Relaxed structures from a DFT study of these cases:
- an O vacancy with added H near the interface of SiO2 on the polar faces of 4H-SiC
- an O vacancy near the interface of SiO2 on the polar faces of 4H-SiC

They can include metastable forms and reference structures, such as a clean host or a free molecule. Learned potentials proposed many of the starting structures, and made any amorphous part.

A periodic cell (C91H9O62Si120, charge -1), relaxed in r2SCAN:
282
Lattice="11.0972 0 0 -0.4268 11.089 0 -0.8096 0.6209 25.9901" pbc="T T T"
C 4.037 4.655 0.493
C 4.926 1.648 0.646
C 0.926 5.4 0.598
C 3.185 7.673 0.581
C 1.867 2.413 0.733
C 9.926 3.06 0.684
C 6.173 6.858 0.73
C 8.278 9.049 0.731
C 10.843 0.149 0.766
C 7.913 0.984 0.845
C 7.006 3.891 0.803
C 9.206 6.045 0.845
C 0.18 8.319 0.816
C 5.305 9.828 0.818
C 2.306 10.621 0.759
Si 2.704 5.886 1.087
Si 3.542 2.897 1.188
Si 0.604 3.59 1.21
Si 5.711 5.13 1.305
Si 7.878 7.32 1.342
Si 4.884 8.093 1.34
Si 1.9 8.87 1.314
Si 7.022 10.305 1.349
Si 1.459 0.769 1.353
Si 6.567 2.174 1.384
Si 8.717 4.316 1.401
Si 9.988 9.541 1.385
Si 4.025 11.067 1.363
Si 9.616 1.385 1.488
Si -0.218 6.608 1.465
C 2.739 5.87 3.084
C 3.618 2.918 3.16
C 0.582 3.652 3.184
C 5.715 5.122 3.205
C 7.88 7.324 3.236
C 4.873 8.082 3.225
C 1.904 8.829 3.218
C 7.025 10.308 3.244
C 4.026 11.054 3.248
C 1.456 0.686 3.264
C 9.594 1.413 3.33
C 6.577 2.163 3.266
C 8.717 4.358 3.277
C -0.228 6.6 3.309
C 9.996 9.544 3.268
Si 3.168 1.204 3.843
Si 5.288 3.399 3.848
Si 2.314 4.142 3.763
Si 4.429 6.349 3.809
Si 1.496 7.093 3.835
Si 6.589 8.569 3.849
Si 6.157 0.439 3.876
Si 0.208 1.935 3.884
Si 8.287 2.644 3.897
Si 10.435 4.857 3.873
Si 7.429 5.601 3.852
Si 9.578 7.825 3.891
Si 3.6 9.325 3.857
Si 0.618 10.055 3.871
Si 8.726 10.772 3.903
C 2.327 4.141 5.709
C 4.442 6.353 5.725
C 1.489 7.09 5.742
C 6.583 8.569 5.75
C 6.161 0.428 5.769
C 3.177 1.187 5.759
C 0.194 1.921 5.78
C 8.288 2.642 5.781
C 5.304 3.395 5.755
C 10.432 4.865 5.767
C 7.433 5.608 5.751
C 9.576 7.824 5.778
C 3.601 9.317 5.761
C 0.616 10.042 5.776
C 8.721 10.771 5.787
Si 1.473 0.687 6.388
Si 9.577 1.413 6.382
Si 6.576 2.151 6.381
Si 3.598 2.91 6.371
Si 0.631 3.646 6.366
Si 8.721 4.373 6.369
Si 5.72 5.123 6.358
Si 2.751 5.853 6.367
Si -0.222 6.592 6.362
Si 7.859 7.336 6.366
Si 4.874 8.075 6.367
Si 1.901 8.812 6.383
Si 10.007 9.546 6.398
Si 7.01 10.288 6.395
Si 4.026 11.04 6.387
C 5.72 5.124 8.249
C -0.218 6.594 8.248
C 7.857 7.342 8.247
C 1.471 0.684 8.29
C 9.573 1.404 8.262
C 6.575 2.139 8.268
C 3.604 2.899 8.283
C 0.637 3.641 8.257
C 8.725 4.369 8.255
C 2.752 5.852 8.277
C 4.879 8.074 8.269
C 1.901 8.808 8.281
C 10.006 9.547 8.288
C 7.009 10.29 8.293
C 4.026 11.032 8.291
Si 6.986 3.87 8.84
Si 9.158 6.124 8.83
Si 7.869 0.929 8.916
Si 4.874 1.665 8.935
Si 1.902 2.413 8.919
Si 10.034 3.119 8.85
Si 4.026 4.62 8.914
Si 1.047 5.357 8.906
Si 6.158 6.842 8.89
Si 3.181 7.576 8.913
Si 0.192 8.312 8.901
Si 8.292 9.056 8.905
Si 5.302 9.795 8.92
Si 2.322 10.535 8.912
Si -0.67 11.278 8.908
C 10.045 3.103 10.718
C 6.979 3.857 10.696
C 9.157 6.127 10.683
C 7.873 0.93 10.833
C 1.901 2.418 10.832
C 4.032 4.619 10.828
C 1.046 5.351 10.823
C 6.161 6.838 10.792
C 3.187 7.576 10.825
C 0.188 8.304 10.798
C 8.291 9.053 10.805
C 5.304 9.792 10.83
C 2.319 10.533 10.806
C -0.674 11.283 10.806
C 4.873 1.66 10.87
Si 8.727 4.362 11.11
Si 1.466 0.684 11.412
Si 5.765 5.1 11.394
Si -0.262 6.569 11.402
Si 7.877 7.307 11.395
Si 1.891 8.807 11.422
Si 10.008 9.551 11.403
Si 7.016 10.286 11.445
Si 9.581 1.433 11.458
Si 6.599 2.171 11.454
Si 3.594 2.909 11.499
Si 0.598 3.63 11.457
Si 2.758 5.852 11.456
Si 4.896 8.068 11.466
Si 4.014 11.006 11.477
C 8.733 4.342 12.837
C 1.471 0.682 13.273
C 5.81 5.084 13.279
C -0.29 6.538 13.308
C 7.896 7.275 13.295
C 1.874 8.802 13.301
C 10.011 9.563 13.278
C 7.017 10.281 13.338
C 9.578 1.455 13.446
C 6.614 2.178 13.394
C 0.559 3.631 13.416
C 2.778 5.865 13.367
C 4.915 8.059 13.413
C 4.013 10.985 13.401
C 3.577 2.925 13.466
Si 7.631 5.442 13.81
Si 8.35 2.882 13.895
Si 10.19 4.797 13.862
Si 4.548 6.303 13.93
Si 1.416 7.078 13.904
Si 9.592 7.818 13.858
Si 0.614 10.05 13.892
Si 8.724 10.778 13.947
Si 6.162 0.426 13.964
Si 3.159 1.152 13.965
Si 0.221 1.879 14
Si 5.341 3.415 13.968
Si 2.242 4.199 14.043
Si 6.657 8.529 13.973
Si 3.553 9.221 14.036
C 8.713 4.411 15.163
H 1.255 7.155 15.351
O 9.536 7.944 15.492
O 0.668 10.216 15.541
O 6.042 0.403 15.58
O 2.957 1.032 15.599
O 5.503 3.622 15.604
O 4.786 6.165 15.563
O 6.983 8.558 15.61
O 8.727 10.512 15.583
O 0.429 1.666 15.664
O 1.989 4.48 15.661
O 3.334 8.945 15.657
Si 8.48 8.998 16.149
Si 1.531 0.549 16.226
H 8.693 4.451 16.249
Si 5.179 4.913 16.526
Si 6.213 0.711 17.14
H 10.386 1.738 17.079
Si 2.392 5.131 17.097
O 2.439 6.747 17.096
Si 3.09 8.237 17.111
O 7.432 1.755 17.299
O 3.872 4.568 17.414
O 4.873 1.407 17.741
O 6.266 5.274 17.662
O 8.747 8.921 17.718
O 4.554 8.148 17.783
O 1.224 11.499 17.825
O 9.997 1.484 17.929
O 6.088 10.372 17.859
O 2.106 9.102 18.064
O 1.487 4.577 18.315
Si 8.588 2.091 18.38
O 8.69 3.712 18.537
Si 5.58 9.042 18.642
O 8.916 6.422 18.689
Si 1.469 10.314 18.931
Si 8.393 7.939 18.952
Si 4.534 2.182 19.128
O 6.782 8.054 19.083
O 2.97 2.564 19.218
Si 5.861 5.011 19.252
O 5.465 3.454 19.39
Si 8.675 5.024 19.491
Si 1.861 3.66 19.616
O 0.043 9.993 19.604
O 8.142 1.338 19.744
H 4.811 5.905 19.73
O 4.822 9.543 19.961
O 0.491 2.949 20.107
O 7.2 5.189 20.145
O 2.476 10.652 20.174
O 4.936 1.147 20.291
O 9.101 8.491 20.283
O 9.772 4.81 20.647
Si 4.032 10.746 20.672
Si -0.973 9.626 20.811
O 2.429 4.567 20.859
Si -0.538 3.517 21.242
Si 8.65 1.069 21.256
O 9.233 10.886 21.305
O 9.512 2.381 21.658
O 0.998 6.567 21.728
O -0.108 8.993 22.023
O 7.324 0.871 22.18
Si 1.622 5.128 22.164
O 4.494 10.632 22.213
O 0.407 4.074 22.437
Si 0.463 7.688 22.771
Si 5.607 11.466 23.067
O 2.469 5.33 23.524
H 7.022 3.849 23.569
O -0.656 7.076 23.745
O 1.71 7.969 23.731
O 5.222 1.54 23.808
O 7.9 4.041 23.912
O 2.644 1.708 24.324
O 9.608 2.032 24.279
O 4.318 3.753 24.269
O 4.958 6.127 24.259
O 6.175 10.566 24.26
O 0.003 11.359 24.314
H -0.805 4.689 24.378
O 6.846 8.178 24.379
O 4.202 8.521 24.358
O 2.419 10.284 24.364
O 8.749 10.387 24.361
Si 3.667 5.172 24.622
Si 4.115 2.241 24.753
Si 2.653 8.745 24.754
Si 10.055 0.6 24.897
Si 5.404 7.564 24.866
Si 7.368 9.675 24.868
Si 1.493 11.476 24.916
Si 8.525 3.016 25.002
Si -0.879 6.025 24.963
O 7.322 1.928 25.419
O 8.69 6.491 25.416
H 6.237 4.501 25.701
H -0.672 8.884 25.71
H 4.518 10.481 25.718

A periodic cell (C91H9O62Si120, charge -1), relaxed in r2SCAN:
282
Lattice="11.0972 0 0 -0.4268 11.089 0 -0.8096 0.6209 25.9901" pbc="T T T"
C 4.922 1.65 0.615
C 4.055 4.648 0.556
C 10.83 0.141 0.748
C 1.882 2.395 0.723
C 9.986 3.08 0.715
C 6.147 6.865 0.714
C 3.154 7.635 0.665
C 8.262 9.041 0.704
C 2.298 10.576 0.739
C 7.929 1.04 0.774
C 7.018 3.903 0.797
C 1.038 5.367 0.789
C 9.203 6.062 0.798
C 0.174 8.307 0.805
C 5.288 9.819 0.789
Si 3.539 2.881 1.205
Si 0.667 3.641 1.23
Si 2.69 5.852 1.221
Si 1.461 0.757 1.329
Si 5.727 5.136 1.332
Si 7.871 7.32 1.337
Si 7.018 10.33 1.29
Si 4.012 11.06 1.338
Si 6.57 2.187 1.36
Si 8.744 4.327 1.383
Si -0.158 6.545 1.396
Si 4.864 8.092 1.351
Si 1.873 8.845 1.351
Si 9.983 9.524 1.368
Si 9.631 1.403 1.472
C 6.584 2.166 3.247
C 3.628 2.913 3.17
C 0.607 3.628 3.224
C 5.733 5.127 3.222
C 2.789 5.867 3.181
C 7.878 7.329 3.228
C 4.88 8.085 3.232
C 1.9 8.82 3.238
C 7.028 10.322 3.203
C 4.027 11.052 3.229
C 1.459 0.674 3.251
C 9.599 1.412 3.316
C 8.736 4.368 3.262
C -0.233 6.599 3.289
C 9.994 9.541 3.255
Si 3.17 1.199 3.838
Si 5.298 3.399 3.85
Si 2.327 4.137 3.798
Si 1.493 7.076 3.847
Si 6.596 8.58 3.835
Si 6.16 0.443 3.856
Si 0.218 1.929 3.887
Si 8.299 2.649 3.88
Si 10.461 4.858 3.866
Si 7.447 5.604 3.853
Si 4.454 6.354 3.852
Si 9.589 7.816 3.878
Si 3.601 9.323 3.859
Si 0.615 10.05 3.87
Si 8.729 10.774 3.884
C 2.342 4.135 5.736
C 6.594 8.576 5.742
C 6.167 0.429 5.757
C 3.184 1.183 5.759
C 0.201 1.91 5.787
C 8.298 2.644 5.771
C 5.316 3.395 5.759
C 10.444 4.863 5.769
C 7.448 5.609 5.753
C 4.466 6.358 5.757
C 1.494 7.086 5.756
C 9.583 7.824 5.774
C 3.609 9.316 5.763
C 0.62 10.04 5.778
C 8.725 10.771 5.776
Si 1.479 0.682 6.391
Si 9.585 1.41 6.377
Si 6.588 2.151 6.375
Si 3.61 2.905 6.379
Si 0.64 3.64 6.369
Si 8.735 4.373 6.367
Si 5.737 5.123 6.369
Si 2.764 5.853 6.376
Si -0.217 6.59 6.363
Si 7.87 7.34 6.363
Si 4.888 8.081 6.375
Si 1.906 8.809 6.385
Si 10.011 9.545 6.393
Si 7.018 10.291 6.388
Si 4.034 11.039 6.385
C 7.866 7.342 8.248
C 1.481 0.681 8.296
C 9.581 1.403 8.262
C 6.586 2.136 8.268
C 3.616 2.896 8.292
C 0.646 3.638 8.263
C 8.735 4.367 8.258
C 5.733 5.121 8.26
C 2.763 5.852 8.288
C -0.211 6.593 8.254
C 4.891 8.078 8.278
C 1.91 8.808 8.287
C 10.014 9.547 8.289
C 7.018 10.291 8.292
C 4.037 11.032 8.293
Si 6.998 3.867 8.844
Si 9.167 6.123 8.831
Si 7.879 0.928 8.915
Si 4.886 1.663 8.938
Si 1.912 2.412 8.923
Si 10.044 3.117 8.852
Si 4.037 4.618 8.919
Si 1.056 5.356 8.909
Si 6.168 6.842 8.894
Si 3.191 7.576 8.918
Si 0.201 8.311 8.902
Si 8.301 9.056 8.904
Si 5.312 9.796 8.924
Si 2.333 10.534 8.916
Si -0.66 11.277 8.908
C 10.056 3.102 10.723
C 6.99 3.854 10.703
C 9.166 6.126 10.688
C 7.883 0.929 10.836
C 1.912 2.416 10.841
C 4.043 4.617 10.836
C 1.056 5.35 10.831
C 6.171 6.837 10.799
C 3.197 7.575 10.834
C 0.198 8.303 10.803
C 8.301 9.052 10.808
C 5.315 9.792 10.837
C 2.33 10.532 10.813
C -0.663 11.282 10.81
C 4.885 1.658 10.878
Si 8.738 4.361 11.114
Si 1.477 0.682 11.418
Si 5.776 5.099 11.399
Si -0.252 6.568 11.405
Si 7.887 7.306 11.397
Si 1.902 8.806 11.427
Si 10.018 9.55 11.405
Si 7.027 10.285 11.447
Si 9.592 1.432 11.459
Si 6.611 2.169 11.458
Si 3.606 2.907 11.504
Si 0.609 3.628 11.462
Si 2.769 5.851 11.462
Si 4.906 8.068 11.47
Si 4.025 11.005 11.483
C 8.745 4.342 12.842
C 1.482 0.681 13.283
C 5.821 5.083 13.287
C -0.278 6.538 13.314
C 7.907 7.275 13.301
C 1.885 8.8 13.311
C 10.022 9.563 13.283
C 7.029 10.28 13.342
C 6.625 2.177 13.402
C 0.571 3.63 13.428
C 2.789 5.863 13.377
C 4.925 8.058 13.422
C 4.023 10.983 13.411
C 9.59 1.455 13.451
C 3.589 2.924 13.478
Si 7.642 5.442 13.813
Si 8.361 2.882 13.898
Si 10.201 4.798 13.867
Si 4.56 6.302 13.936
Si 1.426 7.076 13.911
Si 9.603 7.818 13.862
Si 0.624 10.048 13.899
Si 8.735 10.78 13.948
Si 6.174 0.424 13.968
Si 3.169 1.15 13.974
Si 0.231 1.878 14.007
Si 5.354 3.414 13.974
Si 6.668 8.529 13.977
Si 3.565 9.22 14.044
Si 2.255 4.197 14.052
C 8.725 4.412 15.167
H 1.268 7.15 15.36
O 9.547 7.946 15.498
O 6.056 0.389 15.588
O 2.966 1.028 15.612
O 5.519 3.623 15.613
O 4.798 6.167 15.573
O 6.994 8.561 15.617
O 0.679 10.211 15.552
O 8.739 10.517 15.587
O 0.437 1.661 15.676
O 2.011 4.477 15.679
O 3.35 8.944 15.673
Si 8.493 9.003 16.148
Si 1.54 0.544 16.235
H 8.704 4.452 16.253
Si 5.201 4.917 16.531
Si 6.231 0.709 17.141
H 10.405 1.716 17.09
Si 2.421 5.134 17.106
O 2.457 6.748 17.117
Si 3.1 8.243 17.126
O 7.456 1.751 17.288
O 3.9 4.573 17.432
O 4.898 1.422 17.743
O 6.292 5.284 17.666
O 8.762 8.934 17.72
O 4.554 8.166 17.824
O 1.227 11.497 17.84
O 10.019 1.488 17.949
O 6.094 10.381 17.887
O 2.106 9.099 18.079
O 1.527 4.581 18.343
Si 8.602 2.096 18.373
O 8.712 3.718 18.525
O 8.953 6.432 18.681
Si 5.595 9.051 18.673
Si 8.412 7.945 18.945
Si 1.492 10.319 18.95
Si 4.589 2.186 19.139
O 6.802 8.053 19.086
O 3.026 2.576 19.262
Si 5.902 5.019 19.257
O 5.519 3.459 19.396
Si 8.71 5.031 19.475
Si 1.907 3.659 19.631
O 8.139 1.36 19.741
H 4.849 5.902 19.747
O 0.088 9.994 19.675
O 4.873 9.544 20.021
O 0.551 2.937 20.139
O 7.246 5.205 20.144
O 2.521 10.669 20.17
O 4.997 1.145 20.292
O 9.122 8.493 20.278
O 9.826 4.804 20.618
Si 4.066 10.76 20.698
Si -0.982 9.639 20.832
O 2.455 4.593 20.893
Si -0.519 3.501 21.232
Si 8.641 1.082 21.251
O 9.223 10.899 21.296
O 9.522 2.386 21.648
O 0.958 6.588 21.75
Si 1.579 5.144 22.128
O -0.189 8.987 22.101
O 7.329 0.883 22.179
O 4.477 10.69 22.258
O 0.411 4.075 22.452
Si 0.102 7.555 22.753
Si 5.601 11.554 23.083
O 9.835 6.796 23.159
O 2.381 5.554 23.584
O 5.253 1.686 23.766
H 1.851 6.443 23.881
O 8.409 4.413 24.004
O 1.206 7.643 24.02
O 3.909 3.704 24.146
O 2.712 1.442 24.265
O 9.594 2.047 24.253
Si 9.415 5.706 24.334
O 4.994 5.999 24.304
O 3.887 8.2 24.293
O 6.636 8.256 24.295
O 2.11 10 24.269
O 8.67 10.403 24.325
O 6.116 10.669 24.314
O -0.063 11.36 24.29
H -0.429 5.05 24.647
Si 4.056 2.207 24.724
Si 3.662 5.147 24.737
Si 2.394 8.541 24.837
Si 9.999 0.603 24.883
Si 5.282 7.521 24.852
Si 7.288 9.693 24.851
Si 1.427 11.327 24.894
Si 8.635 3.127 25.014
O 8.593 6.691 25.339
O 7.329 2.12 25.356
H 6.241 4.518 25.692
H -0.659 8.885 25.698
H 4.457 10.44 25.685

A periodic cell (C91H9O62Si120, charge +1), relaxed in HSE06:
282
Lattice="11.0972 0 0 -0.4268 11.089 0 -0.8096 0.6209 25.9901" pbc="T T T"
C 4.061 4.641 0.53
C 4.933 1.634 0.654
C 1.89 2.389 0.746
C 10 3.076 0.739
C 1.027 5.348 0.744
C 6.148 6.868 0.716
C 3.163 7.629 0.656
C 8.266 9.04 0.71
C 10.843 0.128 0.763
C 7.947 1.04 0.764
C 7.025 3.892 0.791
C 9.176 6.066 0.833
C 0.178 8.304 0.806
C 5.298 9.82 0.791
C 2.312 10.565 0.759
Si 3.63 2.9 1.248
Si 2.774 5.866 1.238
Si 0.616 3.611 1.33
Si 5.733 5.134 1.32
Si 7.021 10.327 1.301
Si 1.458 0.672 1.384
Si 6.584 2.177 1.378
Si 8.724 4.314 1.408
Si -0.201 6.591 1.428
Si 7.84 7.339 1.363
Si 4.871 8.095 1.356
Si 1.891 8.831 1.363
Si 9.977 9.513 1.387
Si 4.028 11.047 1.373
Si 9.629 1.374 1.503
C 3.621 2.904 3.166
C 0.619 3.629 3.22
C 5.731 5.119 3.208
C 2.772 5.857 3.157
C 7.878 7.326 3.235
C 4.88 8.081 3.23
C 1.905 8.816 3.24
C 7.033 10.319 3.203
C 4.033 11.042 3.246
C 1.469 0.679 3.256
C 9.604 1.405 3.327
C 6.591 2.158 3.25
C 8.737 4.362 3.264
C -0.22 6.582 3.277
C 9.999 9.534 3.259
Si 2.342 4.134 3.823
Si 6.593 8.58 3.85
Si 6.167 0.435 3.875
Si 3.185 1.186 3.864
Si 0.215 1.915 3.91
Si 8.296 2.64 3.9
Si 5.308 3.394 3.858
Si 10.45 4.854 3.887
Si 7.439 5.601 3.865
Si 4.459 6.352 3.85
Si 1.5 7.082 3.862
Si 9.586 7.814 3.891
Si 3.607 9.315 3.878
Si 0.618 10.038 3.887
Si 8.727 10.762 3.904
C 5.313 3.388 5.748
C 2.343 4.131 5.729
C 7.446 5.602 5.747
C 4.46 6.351 5.74
C 1.495 7.081 5.748
C 6.594 8.572 5.739
C 6.17 0.423 5.758
C 3.186 1.179 5.759
C 0.204 1.91 5.782
C 8.298 2.639 5.771
C 10.447 4.856 5.761
C 9.588 7.814 5.766
C 3.609 9.31 5.764
C 0.623 10.039 5.773
C 8.727 10.764 5.777
Si 1.483 0.678 6.404
Si 9.583 1.404 6.386
Si 6.586 2.144 6.384
Si 3.613 2.899 6.391
Si 0.642 3.637 6.382
Si 8.732 4.368 6.375
Si 5.733 5.117 6.37
Si 2.764 5.85 6.386
Si -0.214 6.585 6.373
Si 7.868 7.334 6.367
Si 4.888 8.075 6.381
Si 1.909 8.806 6.395
Si 10.013 9.54 6.401
Si 7.018 10.285 6.401
Si 4.037 11.033 6.398
C 8.735 4.363 8.247
C 5.73 5.118 8.245
C -0.209 6.587 8.243
C 7.865 7.339 8.236
C 1.481 0.678 8.289
C 9.581 1.398 8.254
C 6.583 2.132 8.26
C 3.615 2.892 8.284
C 0.648 3.635 8.255
C 2.762 5.847 8.278
C 4.89 8.072 8.268
C 1.909 8.803 8.279
C 10.013 9.542 8.28
C 7.017 10.287 8.286
C 4.037 11.028 8.287
Si 10.044 3.112 8.85
Si 6.995 3.864 8.838
Si 9.166 6.121 8.826
Si 7.878 0.924 8.918
Si 4.885 1.658 8.943
Si 1.912 2.408 8.926
Si 4.036 4.614 8.921
Si 1.055 5.352 8.912
Si 6.167 6.838 8.892
Si 3.191 7.572 8.919
Si 0.2 8.307 8.902
Si 8.299 9.052 8.905
Si 5.311 9.791 8.926
Si 2.333 10.53 8.917
Si -0.661 11.273 8.909
C 10.056 3.097 10.707
C 6.986 3.852 10.684
C 9.165 6.125 10.67
C 7.881 0.927 10.823
C 1.91 2.414 10.828
C 4.041 4.613 10.823
C 1.055 5.346 10.818
C 6.168 6.834 10.784
C 3.196 7.571 10.82
C 0.196 8.299 10.788
C 8.298 9.049 10.795
C 5.311 9.789 10.826
C 2.329 10.529 10.802
C -0.666 11.278 10.796
C 4.882 1.655 10.867
Si 8.735 4.358 11.092
Si 1.474 0.679 11.409
Si 5.774 5.096 11.389
Si -0.255 6.564 11.396
Si 7.885 7.302 11.387
Si 1.899 8.803 11.417
Si 10.016 9.546 11.394
Si 7.023 10.284 11.44
Si 9.59 1.429 11.454
Si 6.609 2.168 11.451
Si 3.603 2.905 11.502
Si 0.606 3.625 11.458
Si 2.767 5.846 11.455
Si 4.904 8.064 11.465
Si 4.023 11.002 11.481
C 8.742 4.339 12.814
C 1.477 0.679 13.265
C 5.821 5.082 13.267
C -0.282 6.532 13.293
C 7.904 7.27 13.28
C 1.88 8.797 13.29
C 10.018 9.559 13.261
C 7.023 10.281 13.327
C 9.585 1.454 13.428
C 6.623 2.178 13.38
C 0.566 3.627 13.409
C 2.787 5.859 13.358
C 4.922 8.056 13.405
C 4.02 10.981 13.402
C 3.584 2.922 13.462
Si 10.196 4.793 13.842
Si 7.641 5.437 13.789
Si 9.599 7.814 13.841
Si 8.358 2.882 13.871
Si 4.558 6.298 13.921
Si 1.423 7.072 13.892
Si 0.62 10.045 13.88
Si 8.732 10.775 13.928
Si 6.171 0.43 13.961
Si 3.162 1.147 13.963
Si 0.225 1.873 13.992
Si 5.351 3.415 13.958
Si 2.249 4.196 14.04
Si 6.668 8.527 13.958
Si 3.557 9.215 14.03
C 8.722 4.407 15.13
H 1.261 7.144 15.339
O 9.545 7.942 15.472
O 0.67 10.208 15.525
O 6.063 0.439 15.579
O 2.949 1.025 15.595
O 5.516 3.627 15.589
O 4.797 6.159 15.55
O 6.997 8.56 15.589
O 3.327 8.938 15.649
O 8.739 10.511 15.559
O 0.423 1.652 15.654
O 1.997 4.478 15.66
Si 8.494 9 16.119
Si 1.524 0.537 16.214
H 8.705 4.448 16.215
Si 5.188 4.911 16.514
Si 6.216 0.742 17.139
H 10.396 1.742 17.08
Si 2.406 5.133 17.09
O 2.442 6.745 17.085
Si 3.075 8.24 17.102
O 7.446 1.769 17.324
O 3.885 4.57 17.407
O 4.886 1.456 17.743
O 6.271 5.268 17.657
O 8.757 8.934 17.69
O 4.527 8.183 17.795
O 1.204 11.477 17.82
O 10.019 1.536 17.945
O 6.063 10.402 17.864
O 2.075 9.084 18.06
O 1.519 4.596 18.337
Si 8.606 2.136 18.38
O 8.714 3.756 18.535
Si 5.573 9.064 18.633
O 8.943 6.461 18.714
Si 8.383 7.971 18.922
Si 1.474 10.305 18.928
O 6.776 8.064 19.041
Si 4.552 2.209 19.139
Si 5.864 5.032 19.244
O 2.989 2.592 19.277
O 5.473 3.48 19.425
Si 8.678 5.058 19.488
Si 1.891 3.7 19.642
H 4.818 5.933 19.721
O 0.082 9.983 19.685
O 8.175 1.423 19.772
O 4.866 9.548 19.991
O 7.206 5.225 20.141
O 2.508 10.652 20.149
O 0.525 3.01 20.177
O 4.96 1.156 20.286
O 9.044 8.561 20.266
O 9.753 4.841 20.68
Si 4.053 10.758 20.656
Si 10.081 9.661 20.813
O 2.438 4.621 20.898
Si 8.67 1.133 21.269
Si -0.524 3.573 21.275
O 9.245 10.945 21.322
O 9.542 2.43 21.724
O 1.054 6.655 21.781
O -0.286 8.961 22.103
O 7.35 0.915 22.206
Si 1.654 5.193 22.19
O 4.498 10.673 22.216
O 0.389 4.19 22.498
Si 0.224 7.609 22.764
Si 5.609 11.517 23.046
O 9.986 6.686 23.218
O 2.487 5.455 23.558
O 5.233 1.573 23.827
O 8.605 4.384 24.009
O 1.103 7.832 24.103
Si 9.08 5.877 24.185
O 9.704 2.038 24.313
O 4.128 3.7 24.252
O 5.063 6.002 24.32
O 3.905 8.181 24.291
O 6.686 8.222 24.317
O 2.294 10.068 24.321
O 6.135 10.625 24.279
O -0.016 11.293 24.333
O 2.65 1.556 24.367
O 8.695 10.381 24.354
Si 3.674 5.167 24.638
Si 4.091 2.196 24.759
Si 5.291 7.523 24.847
Si 2.409 8.539 24.803
Si 7.295 9.687 24.852
Si 1.486 11.319 24.908
Si 9.617 11.638 24.896
Si 8.713 3.065 25.064
O 7.389 2.108 25.361
O 8.565 6.723 25.378
H 1.033 2.989 25.639
H 0.236 6.005 25.635
H 6.224 4.489 25.687
H -0.639 8.894 25.702
H 4.464 10.449 25.688
